Simulation summary

With r²SCAN+rVV10 with independent particles and HSE06's gap, at 589 nm, we obtain for Li3TaSe4 (P-43m) a birefringence at 589 nm, if that lies below the direct gap of 0.000 and a refractive index at 589 nm, if that lies below the direct gap of 2.14. With r²SCAN with independent particles and HSE06's gap, at 589 nm, we obtain for Hg3Sb2OF6 (C2) a birefringence at 589 nm, if that lies below the direct gap of 0.715 and a refractive index at 589 nm, if that lies below the direct gap of 2.06.